orthorhombic GdPSe in Pnma was studied in DFT (r2SCAN), where its ⟨γ⟩_Wulff equals 0.52 J/m², its Wulff area ratio A_{hkl}/A_total for the dominant form equals 48 %, its flatness of the Wulff polyhedron equals 2.15, its elongation of the equilibrium morphology equals 1.04, its particle sphericity from the Wulff construction equals 0.79 and its 5 nm particle formation energy equals -1.495 eV per atom.